DFT results

r²SCAN+rVV10 on r²SCAN geometries predicts that one impact of a neutral 25 eV Ar atom on one-layer-thick 2D WSe₂ (at normal incidence, lateral offsets 0.51 Å from Se at the top and 1.48 Å from W 1.7 Å down from the top, surface at 0 K, at F_max on the projectile) (remark: not checked against measurements; one trajectory, not a mean) has an E_pot relative to the resting slab plus the isolated projectile of 15.68 eV.